{"formula": "Sr2AlSnTe5", "sg": "Cmc21", "xc": "r2SCAN+rVV10", "states at the Fermi level per eV per atom of its element (Sr 4d)": 0.079, "states at the Fermi level per eV per atom of its element (Al 3p)": 0.053, "states at the Fermi level per eV per atom of its element (Sn 5s)": 0.54, "states at the Fermi level per eV per atom of its element (Sn 5p)": 0.13, "states at the Fermi level per eV per atom of its element (Te 5s)": 0.007, "states at the Fermi level per eV per atom of its element (Te 5p)": 0.31}
{"formula": "In3Se2", "sg": "Fdd2", "xc": "r2SCAN+rVV10", "states at the Fermi level per eV per atom of its element (In 5s)": 0.10, "states at the Fermi level per eV per atom of its element (In 5p)": 0.070, "states at the Fermi level per eV per atom of its element (Se 4p)": 0.11}
{"formula": "ZrNbCu", "sg": "P4/nmm", "xc": "r2SCAN meta-GGA", "states at the Fermi level per eV per atom of its element (Zr 4d)": 0.99, "states at the Fermi level per eV per atom of its element (Nb 4d)": 0.95, "states at the Fermi level per eV per atom of its element (Cu 3d)": 0.083}
{"formula": "Sc4Zn2GaAl", "sg": "R-3m", "xc": "r2SCAN meta-GGA", "states at the Fermi level per eV per atom of its element (Sc 3d)": 1.03, "states at the Fermi level per eV per atom of its element (Zn 3d)": 0.017, "states at the Fermi level per eV per atom of its element (Ga 4s)": 0.011, "states at the Fermi level per eV per atom of its element (Ga 4p)": 0.066, "states at the Fermi level per eV per atom of its element (Al 3p)": 0.065}
{"formula": "La3PdPt2Pb3", "sg": "P-62m", "xc": "r2SCAN meta-GGA", "states at the Fermi level per eV per atom of its element (La 5d)": 0.42, "states at the Fermi level per eV per atom of its element (La 4f)": 0.064, "states at the Fermi level per eV per atom of its element (Pd 4d)": 0.28, "states at the Fermi level per eV per atom of its element (Pt 5d)": 0.12, "states at the Fermi level per eV per atom of its element (Pb 6s)": 0.068, "states at the Fermi level per eV per atom of its element (Pb 6p)": 0.34}
{"formula": "In4Bi5", "sg": "C2/m", "xc": "r2SCAN+rVV10", "states at the Fermi level per eV per atom of its element (In 5s)": 0.094, "states at the Fermi level per eV per atom of its element (In 5p)": 0.38, "states at the Fermi level per eV per atom of its element (Bi 6s)": 0.044, "states at the Fermi level per eV per atom of its element (Bi 6p)": 0.54}
{"formula": "Y5Zn2Te", "sg": "I4/mcm", "xc": "r2SCAN meta-GGA", "states at the Fermi level per eV per atom of its element (Y 4d)": 0.84, "states at the Fermi level per eV per atom of its element (Zn 3d)": 0.017, "states at the Fermi level per eV per atom of its element (Te 5s)": 0.010, "states at the Fermi level per eV per atom of its element (Te 5p)": 0.050}
{"formula": "Pd3Ge", "sg": "Pm-3m", "xc": "r2SCAN meta-GGA", "states at the Fermi level per eV per atom of its element (Pd 4d)": 0.31, "states at the Fermi level per eV per atom of its element (Ge 4s)": 0.003, "states at the Fermi level per eV per atom of its element (Ge 4p)": 0.036}
{"formula": "RuPd3As2", "sg": "Ibam", "xc": "r2SCAN meta-GGA", "states at the Fermi level per eV per atom of its element (Ru 4d)": 0.21, "states at the Fermi level per eV per atom of its element (Pd 4d)": 0.10, "states at the Fermi level per eV per atom of its element (As 4s)": 0.018, "states at the Fermi level per eV per atom of its element (As 4p)": 0.098}
{"formula": "LaAu6Al", "sg": "P4/mmm", "xc": "r2SCAN meta-GGA", "states at the Fermi level per eV per atom of its element (La 5d)": 0.56, "states at the Fermi level per eV per atom of its element (La 4f)": 0.087, "states at the Fermi level per eV per atom of its element (Au 5d)": 0.077, "states at the Fermi level per eV per atom of its element (Al 3p)": 0.42}
{"formula": "Mg2RuIr5B2", "sg": "P4/mbm", "xc": "r2SCAN meta-GGA", "states at the Fermi level per eV per atom of its element (Ru 4d)": 0.69, "states at the Fermi level per eV per atom of its element (Ir 5d)": 0.28, "states at the Fermi level per eV per atom of its element (B 2p)": 0.13}
{"formula": "Ca2Rh3IrP4", "sg": "P-4m2", "xc": "r2SCAN meta-GGA", "states at the Fermi level per eV per atom of its element (Ca 3d)": 0.24, "states at the Fermi level per eV per atom of its element (Rh 4d)": 0.32, "states at the Fermi level per eV per atom of its element (Ir 5d)": 0.48, "states at the Fermi level per eV per atom of its element (P 3p)": 0.27}
{"formula": "Co2NiPtAl4", "sg": "R-3m", "xc": "r2SCAN meta-GGA", "states at the Fermi level per eV per atom of its element (Co 3d)": 0.25, "states at the Fermi level per eV per atom of its element (Ni 3d)": 0.13, "states at the Fermi level per eV per atom of its element (Pt 5d)": 0.13, "states at the Fermi level per eV per atom of its element (Al 3p)": 0.15}
{"formula": "Sc3GaAl", "sg": "Cmcm", "xc": "r2SCAN meta-GGA", "states at the Fermi level per eV per atom of its element (Sc 3d)": 0.58, "states at the Fermi level per eV per atom of its element (Ga 4s)": 0.013, "states at the Fermi level per eV per atom of its element (Ga 4p)": 0.17, "states at the Fermi level per eV per atom of its element (Al 3p)": 0.21}
{"formula": "MgW4O12", "sg": "P-42m", "xc": "r2SCAN+U", "states at the Fermi level per eV per atom of its element (W 5d)": 0.42, "states at the Fermi level per eV per atom of its element (O 2p)": 0.038}
{"formula": "Y6InGe2Te3", "sg": "C2/m", "xc": "r2SCAN+rVV10", "states at the Fermi level per eV per atom of its element (Y 4d)": 0.36, "states at the Fermi level per eV per atom of its element (In 5s)": 0.004, "states at the Fermi level per eV per atom of its element (In 5p)": 0.90, "states at the Fermi level per eV per atom of its element (Ge 4s)": 0.003, "states at the Fermi level per eV per atom of its element (Ge 4p)": 0.21, "states at the Fermi level per eV per atom of its element (Te 5s)": 0.004}
{"formula": "Zr2Nb4Ge3C3", "sg": "C2/c", "xc": "r2SCAN meta-GGA", "states at the Fermi level per eV per atom of its element (Zr 4d)": 0.63, "states at the Fermi level per eV per atom of its element (Nb 4d)": 0.79, "states at the Fermi level per eV per atom of its element (Ge 4s)": 0.026, "states at the Fermi level per eV per atom of its element (Ge 4p)": 0.28, "states at the Fermi level per eV per atom of its element (C 2p)": 0.082}
{"formula": "BaYPd2As2", "sg": "P-3m1", "xc": "r2SCAN meta-GGA", "states at the Fermi level per eV per atom of its element (Ba 5d)": 0.10, "states at the Fermi level per eV per atom of its element (Y 4d)": 0.22, "states at the Fermi level per eV per atom of its element (Pd 4d)": 0.20, "states at the Fermi level per eV per atom of its element (As 4s)": 0.011, "states at the Fermi level per eV per atom of its element (As 4p)": 0.27}
{"formula": "Ni6RhGa", "sg": "C2/m", "xc": "r2SCAN meta-GGA", "states at the Fermi level per eV per atom of its element (Ni 3d)": 1.10, "states at the Fermi level per eV per atom of its element (Rh 4d)": 0.88, "states at the Fermi level per eV per atom of its element (Ga 4s)": 0.051, "states at the Fermi level per eV per atom of its element (Ga 4p)": 0.23}
{"formula": "Ag2Zn3Al", "sg": "C2/m", "xc": "r2SCAN meta-GGA", "states at the Fermi level per eV per atom of its element (Ag 4d)": 0.041, "states at the Fermi level per eV per atom of its element (Zn 3d)": 0.006, "states at the Fermi level per eV per atom of its element (Al 3p)": 0.35}
{"formula": "Ag5TeO6", "sg": "C2/m", "xc": "r2SCAN meta-GGA", "states at the Fermi level per eV per atom of its element (Ag 4d)": 0.22, "states at the Fermi level per eV per atom of its element (Te 5s)": 0.003, "states at the Fermi level per eV per atom of its element (Te 5p)": 0.009, "states at the Fermi level per eV per atom of its element (O 2p)": 0.21}
{"formula": "BaMg3Au", "sg": "P21/m", "xc": "r2SCAN meta-GGA", "states at the Fermi level per eV per atom of its element (Ba 5d)": 0.80, "states at the Fermi level per eV per atom of its element (Au 5d)": 0.037}
{"formula": "NiAuSe2", "sg": "P63/mmc", "xc": "r2SCAN meta-GGA", "states at the Fermi level per eV per atom of its element (Ni 3d)": 0.29, "states at the Fermi level per eV per atom of its element (Au 5d)": 0.070, "states at the Fermi level per eV per atom of its element (Se 4p)": 0.36}
{"formula": "La3As2Se", "sg": "Immm", "xc": "r2SCAN+rVV10", "states at the Fermi level per eV per atom of its element (La 5d)": 0.46, "states at the Fermi level per eV per atom of its element (La 4f)": 0.074, "states at the Fermi level per eV per atom of its element (As 4s)": 0.001, "states at the Fermi level per eV per atom of its element (As 4p)": 0.072, "states at the Fermi level per eV per atom of its element (Se 4p)": 0.043}
{"formula": "Sr2AuBi2", "sg": "C2/m", "xc": "r2SCAN+rVV10", "states at the Fermi level per eV per atom of its element (Sr 4d)": 0.080, "states at the Fermi level per eV per atom of its element (Au 5d)": 0.036, "states at the Fermi level per eV per atom of its element (Bi 6s)": 0.015, "states at the Fermi level per eV per atom of its element (Bi 6p)": 0.18}
{"formula": "Ca3RhZn2", "sg": "Pnma", "xc": "r2SCAN meta-GGA", "states at the Fermi level per eV per atom of its element (Ca 3d)": 0.43, "states at the Fermi level per eV per atom of its element (Rh 4d)": 0.31, "states at the Fermi level per eV per atom of its element (Zn 3d)": 0.006}
{"formula": "Mg5Ir2AgIn2", "sg": "P4/mbm", "xc": "r2SCAN meta-GGA", "states at the Fermi level per eV per atom of its element (Ir 5d)": 0.33, "states at the Fermi level per eV per atom of its element (Ag 4d)": 0.021, "states at the Fermi level per eV per atom of its element (In 5s)": 0.055, "states at the Fermi level per eV per atom of its element (In 5p)": 0.43}
{"formula": "La2Rh6SnB", "sg": "R-3m", "xc": "r2SCAN meta-GGA", "states at the Fermi level per eV per atom of its element (La 5d)": 0.20, "states at the Fermi level per eV per atom of its element (La 4f)": 0.047, "states at the Fermi level per eV per atom of its element (Rh 4d)": 0.80, "states at the Fermi level per eV per atom of its element (Sn 5s)": 0.018, "states at the Fermi level per eV per atom of its element (Sn 5p)": 0.25, "states at the Fermi level per eV per atom of its element (B 2p)": 0.24}
{"formula": "Cu3Zn13", "sg": "Amm2", "xc": "r2SCAN meta-GGA", "states at the Fermi level per eV per atom of its element (Cu 3d)": 0.056, "states at the Fermi level per eV per atom of its element (Zn 3d)": 0.005}
{"formula": "TiNb4Al", "sg": "P21/m", "xc": "r2SCAN meta-GGA", "states at the Fermi level per eV per atom of its element (Ti 3d)": 0.95, "states at the Fermi level per eV per atom of its element (Nb 4d)": 1.02, "states at the Fermi level per eV per atom of its element (Al 3p)": 0.40}
{"formula": "YAg2Zn2", "sg": "I4/mmm", "xc": "r2SCAN meta-GGA", "states at the Fermi level per eV per atom of its element (Y 4d)": 1.20, "states at the Fermi level per eV per atom of its element (Ag 4d)": 0.050, "states at the Fermi level per eV per atom of its element (Zn 3d)": 0.011}
{"formula": "Ca4PtZn", "sg": "C2/c", "xc": "r2SCAN meta-GGA", "states at the Fermi level per eV per atom of its element (Ca 3d)": 0.51, "states at the Fermi level per eV per atom of its element (Pt 5d)": 0.10, "states at the Fermi level per eV per atom of its element (Zn 3d)": 0.004}